First-principles data

Task: estimate the GGA-PBE result for Ti3Pd5 [P4/mmm].
Answer: enthalpy of formation -0.61 eV/atom

Q: What does GGA-PBE give for the (001) surface of Co [Fm-3m] (14.1 Å film)?
A: The DOS at E_F is 1.200 states/eV per atom, the DOS spin polarization near E_F is -76.26 % and the largest atomic spin magnetic moment is 1.923 μB.

Q: What does GGA-PBEsol give for NiCuAl(100) [I4mm] (t_film = 5.8 Å)?
A: The work function φ is 4.40 eV.

Q: What does MACE-MPA-0+D3(BJ) (machine-learned potential) give for Na3As-type sodium antimonide(0001) (t_film = 14.2 Å)?
A: The E_surf is 0.41 J/m².

Task: estimate the optB86b-vdW result for the (100) surface of WMoGe2Si2 [C2/m] (4.0 Å film).
Answer: average DOS within approximately ±0.2 eV of the Fermi level 1.041 states/eV per atom

Task: estimate the optB86b-vdW result for P-site Sn (next to 3 Al and 1 In) in CuPt-ordered InAlP2 (substitution level 1/14) (remark: doubtful: it includes the strain energy of another functional's geometry).
Answer: substitutional energy 2.22 eV

Q: What does GGA-PBEsol give for C-site Al in CSi7 [R3m] (substitution level 1/4)?
A: The unit-cell parameter a is 3.749 Å, the lattice parameter c is 36.20 Å, the mean dopant–nearest-neighbour distance is 2.444 Å and the volume change per atom is 4.393 %.

Q: What does r²SCAN give for ZrTi2N3 [Immm]?
A: The average DOS within approximately ±0.4 eV of the Fermi level is 0.416 states/eV per atom.

Q: What does optB88-vdW give for Pt2GeSi [Pmn21]?
A: The average DOS within approximately ±0.2 eV of the Fermi level is 0.250 states/eV per atom.

Task: estimate the GGA-PBEsol result for Ba4F4BrClI2 [I4mm].
Answer: total (electronic + ionic) dielectric constant 9.4

Q: What does rigid-ion Morse (force field) give for Ba2ZrTiO6 [P4/mmm]?
A: The volume per atom is 13.8 Å³/atom.

Q: What does DFT-LDA give for a 2D form of hafnium ditelluride [P-3m1] (5-layer-thick film)?
A: The work function φ is 5.03 eV.

Q: What does GGA-PBE give for the (110) surface of zinc-blende AlAs [F-43m] (10.0 Å film)?
A: The calculated E_g^dir is 1.274 eV.
Experiment gives bulk AlAs (F-43m) a smallest direct gap of 3.02 eV.

Task: estimate the GGA-PBE result for MgZnSe2(11-20) [R3m] (t_film = 4.1 Å).
Answer: E_surf 0.29 J/m²

Q: What does GGA-PBEsol give for YLuZn17 [R3m]?
A: The average DOS within approximately ±0.4 eV of the Fermi level is 0.237 states/eV per atom and the formation energy referenced to the R-3m phases of Y2Zn17 and Lu2Zn17 is 0.204 meV/atom.

Task: estimate the r²SCAN result for Ti substituting for Zr in HfZrCN [R3m] (1 in 7).
Answer: average DOS within approximately ±0.4 eV of the Fermi level 0.237 states/eV per atom

Task: estimate the GGA-PBE result for N-site As in cubic zirconium mononitride (substitution level 1/16).
Answer: average DOS within approximately ±0.4 eV of the Fermi level 0.323 states/eV per atom

Q: What does r²SCAN give for the (110) surface of Ru2CoSn [Fm-3m] (4.3 Å film) (remark: doubtful: it includes the strain energy of another functional's geometry)?
A: The E_surf is 1.59 J/m².

Task: estimate the DFT-LDA result for α-NaFeO2-type SrHfN2 [R-3m].
Answer: volume per atom 13.7 Å³/atom

Task: estimate the r2SCAN+rVV10 result for the (110) surface of B2 RuTi [Pm-3m] (13.1 Å film).
Answer: work function φ 4.60 eV

Task: estimate the GGA-PBEsol result for Ga5P2As2Sb [Cm].
Answer: volume per atom 22.6 Å³/atom

Q: What does r²SCAN give for Cu substituting for Co in CaCo2As2 [I4/mmm] (1 in 10)?
A: The average DOS within approximately ±0.4 eV of the Fermi level is 0.468 states/eV per atom, the DOS spin polarization near E_F is -4.46 %, the total spin magnetic moment of the cell is 8.625 μB and the largest atomic spin magnetic moment is 1.109 μB.

Q: What does vdW-DF-cx give for a sheet of In2SbBi [P4mm] (1 layer) (remark: doubtful)?
A: The work function φ is 3.88 eV.

Q: What does Stillinger-Weber (force field) give for Cd2Hg2SeTe3 [P3m1]?
A: The C44 is 16.22 GPa, the VRH Poisson's ratio is 0.321, the polycrystalline P-wave velocity is 3.135 km s⁻¹, the aggregate shear-wave velocity V_S is 1.609 km s⁻¹ and the Debye temperature from elastic constants is 168.3 K.